Simulation summary

Crystal, Space group, Case, Functional, Remark, Result
orthorhombic TiSi2, No. 70, "Ir randomly substituted for Ti, 11.9 defects per 100 lattice sites, i.e. 36% of the Ti sublattice", PBEsol, "a cell changed shape, which a film might not allow", smallest nearest-neighbour separation between iridium atoms 2.87 Å; minimum interatomic distance r_min for Ir-Ti pairs 2.88 Å; minimum interatomic distance r_min for Ir-Si pairs 2.35 Å; smallest nearest-neighbour separation between titanium atoms 3.02 Å; minimum interatomic distance r_min for Ti-Si pairs 2.48 Å; smallest nearest-neighbour separation between silicon atoms 2.36 Å
tetragonal CuAl2, No. 140, "Ir randomly substituted for Cu, 2.9 defects per 100 lattice sites, i.e. 9% of the Cu sublattice", PBEsol, -, smallest nearest-neighbour separation between iridium atoms 2.68 Å; minimum interatomic distance r_min for Ir-Cu pairs 2.46 Å; minimum interatomic distance r_min for Ir-Al pairs 2.51 Å; smallest nearest-neighbour separation between copper atoms 2.31 Å; minimum interatomic distance r_min for Cu-Al pairs 2.51 Å; smallest nearest-neighbour separation between aluminum atoms 2.69 Å